First-principles data

Compound & Symmetry & Theory & Result \\
\hline
monoclinic Rh$_{2}$Ge$_{3}$ & #12 & r2SCAN meta-GGA & real part of the dielectric function at 633 nm 11; imaginary dielectric function ε$_{2}$(633 nm) 21 \\
orthorhombic ZnBrCl & #36 & HSE06 hybrid DFT & computed bandgap 4.97 eV \\
triclinic C$_{10}$H$_{10}$BrO$_{5}$P & #2 & r²SCAN+rVV10 & volume 9.9 Å³ per atom \\
triclinic C$_{20}$H$_{20}$O$_{6}$ & #2 & r²SCAN+rVV10 & effective mass m$_{n}$* for electrons 6° away from [1$\bar{1}$0] 2.3 m_0; effective mass m$_{n}$* for electrons 12° away from [10$\bar{1}$] 8.9 m_0; effective mass m$_{n}$* for electrons 13° away from [111] 12 m_0 \\
orthorhombic Bi$_{2}$CuAlS$_{5}$ & #36 & r2SCAN meta-GGA & NN Cu–S separation 2.19 angstrom; NN Al–S separation 2.40 angstrom; NN Bi–S separation 2.57 angstrom \\
Ca3W3N5 & P-1 & r2SCAN meta-GGA & bare plasma frequency ω$_{pl}$ 1.52 eV; rms band velocity at the Fermi level 2.55 ×10⁵ m/s; ρ·λ 58.1 ×10⁻¹⁶ Ω m²; minimum plasma energy ħω_p 0.80 eV; largest principal plasma frequency 1.94 eV; resistivity × MFP along the best axis 38.6 ×10⁻¹⁶ Ω m² \\
tetragonal Li$_{2}$CdI$_{4}$ & #82 & r²SCAN+rVV10 & electron mass m* in the basal (ab) plane 0.39 m_0; effective mass of electrons along the crystallographic c axis 0.61 m_0 \\
monoclinic (NH$_{4}$)$_{2}$Mn$_{3}$(P$_{2}$O$_{7}$)$_{2}$·2H$_{2}$O & #14 & HSE06 hybrid DFT & computed direct band gap 5.13 eV \\